PBE predicts that the (100) surface of Hf2Ni2Al [P4/mbm] (7.0 Å film) has a nearest-neighbor distance averaged over all atoms of 2.564 Å, a distance between the top and bottom atomic planes of the slab of 5.553 Å and a min. internuclear distance of 2.496 Å. PBEsol gives the (10-10) surface of hexagonal Ca<sub>3</sub>Ag<sub>3</sub>P<sub>2</sub>As [P-62m, No. 189] (slab thickness = 6.0 Å) a nearest-neighbor distance averaged over all atoms of 2.650 Å, a distance between the top and bottom atomic planes of the slab of 4.969 Å and a min. internuclear distance of 2.511 Å. PBEsol gives the (0 0 1) surface of rock salt HfN [Fm-3m, No. 225] (slab thickness = 11.2 Å) a nearest-neighbor distance averaged over all atoms of 2.207 Å, a distance between the top and bottom atomic planes of the slab of 9.154 Å and a min. internuclear distance of 2.148 Å. LDA gives a (110) surface slab of GaSb (about 9 Å thick, with phosphorus in place of the outermost antimony) a nearest-neighbor distance averaged over all atoms of 2.430 Å, a z<sub>max</sub> − z<sub>min</sub> of the atomic positions of 6.195 Å and a d<sub>NN</sub> between a substituted site and the rest of the film of 2.337 Å. PBE gives the (11-20) surface of rhombohedral Hg<sub>2</sub>Zn<sub>2</sub>Se<sub>2</sub>TeS [R3m, No. 160] (slab thickness = 6.4 Å) a nearest-neighbor distance averaged over all atoms of 2.477 Å, a distance between the top and bottom atomic planes of the slab of 4.780 Å and a min. internuclear distance of 2.322 Å. PBEsol gives the (11-20) surface of CdAs2O6 [P-31m] (7.3 Å film) a nearest-neighbor distance averaged over all atoms of 1.837 Å, a distance between the top and bottom atomic planes of the slab of 6.825 Å and a min. internuclear distance of 1.681 Å. PBEsol gives the (11-20) surface of trigonal HgZnO<sub>2</sub> [P3m1, No. 156] (slab thickness = 10.0 Å) a nearest-neighbor distance averaged over all atoms of 1.954 Å, a distance between the top and bottom atomic planes of the slab of 8.728 Å and a min. internuclear distance of 1.835 Å. PBEsol gives the (11-20) surface of MgScGaO4 [R3m] (6.6 Å film) a nearest-neighbor distance averaged over all atoms of 1.924 Å, a distance between the top and bottom atomic planes of the slab of 5.292 Å and a min. internuclear distance of 1.850 Å.